## TaNbPt2Pd8 (C2/m), +4.5% axial strain along [100] at fixed cross-section
LDA results
electronic density of states near the Fermi level (within about 0.4 eV): 0.675 states/eV per atom

## ScHfGe4 (Pm)
PBEsol results
electronic density of states near the Fermi level (within about 0.4 eV): 0.296 states/eV per atom